[DFT (r2SCAN)] Zr3SiO8 (space group #65), substitutional Nb on the Zr site (NbZr) (site 2 of 2), 1 in 6: lattice parameter along the a axis = 6.603 Å, lattice constant b = 6.611 Å, cell length c = 6.261 Å, mean dopant–neighbour distance over the 6 closest atoms = 2.079 Å, atomic volume change ΔΩ/Ω0 = -0.896 %